DFT results

DFT-r2SCAN run on Zr6CoGa2H10 in P-62c finished: Zr 4d PDOS per atom integrated over occupied states = 3.1, zirconium 4d band centre (filled states only, Fermi level at zero) = -3.02 eV, Co 3d PDOS per atom integrated over occupied states = 7.9, cobalt 3d band centre (filled states only, Fermi level at zero) = -2.47 eV, Ga 4s PDOS per atom integrated over occupied states = 1.2, gallium 4s band centre (filled states only, Fermi level at zero) = -6.55 eV
r2SCAN+U+rVV10 run on Tl2AgMnCl6 in #87 finished: plasma frequency ω_p = 1.85 eV, Fermi velocity v_F (rms) = 5.08 ×10⁵ m/s, ρ_0λ product = 79.0 ×10⁻¹⁶ Ω m², smallest intraband plasma frequency = 1.77 eV, highest plasma frequency ω_p in any direction = 1.88 eV, product of bulk resistivity and mean free path (ρ_0λ) along the optimal axis = 75.8 ×10⁻¹⁶ Ω m²
DFT-r2SCAN run on La2Ir3ZnSb4 in #115 finished: ρ × λ (worst axis) = 37.6 ×10⁻¹⁶ Ω m²
r2SCAN shifted to the HSE06 gap run on Cu2HfTeSe2 in C2/m finished: static index of refraction (electronic only) = 3.23, ε_inf = 10.4, real refractive index (589 nm) = 3.88, zero-frequency electronic birefringence Δn(0) = 0.162, birefringence at 589 nm = 0.545, optical absorption edge at 1 μm⁻¹ (direct transitions only) = 1.22 eV
DFT-r2SCAN run on SrGaF5 in C2/c finished: C46 = -13.3 GPa
r2SCAN + spin-orbit coupling run on Ba2La2MgTi3O12 in R-3m finished: VB spin splitting = 0.00 meV, k-linear spin-splitting coefficient of the valence band = 0.00 eV Å, conduction-electron spin splitting = 0.00 meV, conduction band spin splitting parameter α_c = 0.00 eV Å
r2SCAN+rVV10 shifted to the HSE06 gap run on C13H8Br2ClN3O2 in #2 finished: index of refraction at 29° to the b-axis for a wavelength of 589 nm = 1.58, index of refraction at 589 nm along a principal axis tilted 36° from a = 2.05, index of refraction at 589 nm for light polarized 5° from the c-axis = 2.35
DFT-r2SCAN run on MgZnGa4 in #2 finished: Zn NQCC (absolute value) = 10.8 MHz, highest Zn NQR frequency = 3.08 MHz